DFT results

| Formula | Space group | System | Method | Remark | Result |
|---|---|---|---|---|---|
| Cr1 Cu1 O6 Sr4 | Cmcm | - | PBE+U | - | calculated k-mesh bandgap (can be wider than the actual bandgap, values under 0.1 eV given as 0) 0.56 eV |
| ScSb3SeTe5 | - | sheet | DFT-LDA | doubtful | electron affinity χ 4.8 eV |